{"compound": "TbRhIn", "space_group": "P-62m", "method": "r2SCAN", "heat of formation [eV per atom]": -0.9}
{"compound": "Rb3K3CdBr8", "space_group": "R-3m", "method": "r2SCAN+rVV10", "average electron effective mass [mₑ]": 0.52}
{"compound": "PdAu14In", "space_group": "Amm2", "method": "r2SCAN", "plasma energy [eV]": 6.00, "rms band velocity at the Fermi level [×10⁵ m/s]": 9.12, "ρλ [×10⁻¹⁶ Ω m²]": 13.6, "minimum plasma frequency [eV]": 5.74, "largest intraband plasma frequency [eV]": 6.27, "resistivity–mean free path product along the best axis [×10⁻¹⁶ Ω m²]": 12.7}
{"compound": "Hg2SiS4", "space_group": "I-42m", "method": "r2SCAN+rVV10", "energy offset between the first and second valence bands [eV]": 0.30}
{"compound": "RbTaSBr4", "space_group": "C2, No. 5", "method": "r2SCAN+rVV10", "shear modulus μ [GPa]": 8.5, "E [GPa]": 21.5, "lateral contraction ratio ν": 0.26, "mass density [g/cm³]": 4.81, "bulk modulus [GPa]": 14.5, "universal anisotropy": 2.5}
{"compound": "Sr2AuGa3", "space_group": "P-6m2, No. 187", "method": "r2SCAN", "interband ε2 at 0.5 eV": 38, "interband ε2 at 0.75 eV": 28, "interband ε2 at 1 eV": 18, "interband ε2 at 1.25 eV": 12, "interband ε2 at 1.5 eV": 12, "interband ε2 at 2 eV": 22}
{"compound": "K2La4Cu4S9", "space_group": "C2/m, No. 12", "method": "r2SCAN", "heat of formation [eV per atom]": -1.7}
{"compound": "Sr2HfTaO6", "space_group": "Fm-3m, No. 225", "method": "r2SCAN", "cell volume per atom [Å³/atom]": 14}
{"compound": "SnVSbO6", "space_group": "P-31c, No. 163", "method": "r2SCAN+U", "Sb-site Vzz [×10²¹ V/m²]": 3.32, "quadrupole asymmetry parameter for antimony": 0.01, "magnitude of e²qQ/h at the Sb site [MHz]": 43.6, "highest NQR transition frequency for Sb [MHz]": 13.1, "O-site Vzz [×10²¹ V/m²]": -10.0, "quadrupole asymmetry parameter for oxygen": 0.91}
{"compound": "HfCu4In", "space_group": "F-43m", "method": "r2SCAN", "Hf-site Vzz [×10²¹ V/m²]": 0.00, "Cu-site Vzz [×10²¹ V/m²]": -5.30, "quadrupole asymmetry parameter for copper": 0.00, "magnitude of e²qQ/h at the Cu site [MHz]": 28.2, "highest NQR transition frequency for Cu [MHz]": 14.1, "In-site Vzz [×10²¹ V/m²]": 0.00}
{"compound": "Ba2SrUO6", "space_group": "R-3, No. 148", "method": "r2SCAN", "number of 2p electrons per oxygen atom in filled states": 4.9, "occupied O 2p band center relative to the valence band maximum [eV]": -1.54}
{"compound": "Y6As5F", "space_group": "C2/m, No. 12", "method": "HSE06", "computed bandgap [eV]": 0.0}